{"formula": "La4AlPt3Ge4", "sg": "C2", "xc": "optB86b-vdW", "remark": "doubtful: it includes the strain energy of another functional's geometry", "formation energy referenced to the I41md phases of LaAlGe and LaPtGe [meV atom⁻¹]": 12.36}